Simulation summary

Cr2PbBaO8 (space group I-4) / r²SCAN / harmonic average of the effective mass of holes over crystal directions 1.799 mₑ / ΔE_mix vs. I41/a BaCrO4 and I41/a PbCrO4 8.550 meV atom⁻¹